1. Ni5 Pd1 Se2 Te6 (No. 160): r2SCAN ρ<sub>calc</sub> 7.416 g cm⁻³, mean nearest-neighbor separation 2.465 Å, cell parameter a 7.429 Å, lattice parameter c 18.60 Å, average distance from Se to its 4 nearest neighbors 2.442 Å, average distance from Te to its 4 nearest neighbors 2.558 Å
2. FeAsSb (P2/m): PBEsol mean atomic volume 17.1 A^3/atom
3. L12 TiIr3 (Pm-3m), W substituting for Ir, 1 in 24: vdW-DF2 DOS near E<sub>F</sub> (about ±0.4 eV) 0.728 states/eV per atom
4. Bi2 Sr6 Zn1 (No. 189), (10-10) face, 7.6 Å thick layer: HSE06 (remark: doubtful: it includes the strain energy of another functional's geometry) surface energy per unit area 0.39 J/m²
5. N4 Nb2 Ti1 Zr1 (No. 156), (11-20) face, 7.5 Å thick layer: PBEsol work function φ 3.85 eV
6. Cs2 H1 Pb1 Sb1 (No. 11): LDA (remark: doubtful: it includes the strain energy of another functional's geometry) formation enthalpy -0.35 eV per atom
7. Ge6 Lu4 Ru7 (No. 229), V<sub>Ru</sub>[0] defect (4-fold site), 34-atom supercell, elemental reference states: r²SCAN+SOC (remark: doubtful: it includes the strain energy of another functional's geometry) formation enthalpy 1.49 eV
8. Cu5 Pt6 Sb1, (001)-oriented film, roughly 12 angstroms thick, using the ordered phase's crystallographic axes: PBEsol cell parameter a 3.966 Å, b-axis length 7.105 Å, mean nearest-neighbor separation 2.608 Å, separation of the outermost nuclei along the surface normal 10.08 Å
9. Ag8 In1 Te6 (No. 1), widely separated impurity pair: LDA DOS near E<sub>F</sub> (about ±0.4 eV) 0.348 states/eV per atom
10. Au1 Hg1 S1 (No. 12): PET-OMAD-S+D3(BJ) (machine-learned potential) (remark: doubtful: it relaxed to a cell whose proportions differ from the given one's by over 8%) K<sub>0</sub> 40 GPa
11. MnFe2Si (Fm-3m), Zn substituting for Mn, 25% Zn: PBEsol+SOC DOS near E<sub>F</sub> (about ±0.4 eV) 0.718 states/eV per atom, total magnetization of the cell 7.014 μB, highest spin magnetic moment among all atomic sites 2.254 μB, maximum absolute local orbital moment 0.008 μB
12. Ba3YNb2O9 (P-3m1), neutral Nb vacancy, 30-atom cell, from the pure elements: HSE06 (remark: doubtful: it includes the strain energy of another functional's geometry) formation enthalpy 14.04 eV
13. Bi2 Ge2 S2 Te3 (No. 160): HSE06 (remark: doubtful: it includes the strain energy of another functional's geometry) formation enthalpy -0.12 eV per atom
14. Cr1 F1 O4 Y1 (No. 12), Br<sub>O</sub> defect (site 1 of 3), 1/16 substitution: LDA (remark: doubtful) calculated largest spacing between adjacent energy levels near the Fermi level 1.773 eV
15. Ga2 S1 Sb2 Se1 Te4 (No. 8): r²SCAN+D3(BJ) average distance from Se to its 2 nearest neighbors 2.540 Å, average distance from Te to its 2 nearest neighbors 2.841 Å
16. As2 Ga6 P1 Sb3 (No. 156), O<sub>i</sub>[0] defect, 48-atom supercell, elemental reference states: HSE06 (remark: doubtful: it includes the strain energy of another functional's geometry) formation enthalpy -1.05 eV